Calculated properties

With HSE06 ΔSCF on r²SCAN+rVV10 geometries, we obtain for a C atom (in C12H33HfN4; bonded to 3 H and C; C-C 1.53 Å; one of 3 alike) of reacted Hf(NEtMe)4 (turned into C12H33HfN4 (with H from the slab, on O)) on α-quartz SiO2(0001) with a geminal silanol density of 9.7 nm⁻² (0.70 nm⁻² coverage) (remark: its lab check passed, but had no case like this; other products may be lower) a BE(C 1s) relative to E_vac of the surface prior to adsorption (single-line experimental calibration) of 290.02 eV.
With HSE06 ΔSCF on r²SCAN+rVV10 geometries, we obtain for a C atom (bonded to 3 H and C; 0.8 Å above the adsorbate-free surface's top heavy atom) of intact adsorbed acetylacetone (enol) on amorphous Al2O3 surface at a coverage of 7.2 OH per nm² (0.90 nm⁻² coverage) (remark: one small patch, and a learned potential made the glass; the surface is metastable, as it has a lower form) a BE(C 1s) relative to E_vac of the surface prior to adsorption (single-line experimental calibration) of 291.05 eV.
Calculations on a C atom (in C2H5; bonded to 2 H and C, and to Si of the surface) of reacted AlEt3 (split into C4H10Al (on Ge) and C2H5 (on Si)) on clean Si0.5Ge0.5(100)-p(2×2) with buckled dimers (0.82 nm⁻² coverage) with PBEsol ΔSCF on r²SCAN+rVV10 geometries (remark: its lab check passed, but had no case like this; one random arrangement of the alloy; other products may be lower) yield a BE(C 1s) relative to E_vac of the surface prior to adsorption (single-line experimental calibration) of 288.85 eV.
Calculations on a C atom (bonded to 3 H and C; one of 3 alike) of intact adsorbed AlEt3 on Ru(0001) surface with a 1/4 ML p(2×2) oxygen adlayer in hcp hollow sites (0.99 nm⁻² coverage) with PBEsol ΔSCF on r²SCAN+rVV10 geometries (remark: its lab check passed, but had no case like this) yield a binding energy of the C 1s photoemission line (zero at the Fermi level, calibrated using one measured line) of 283.83 eV.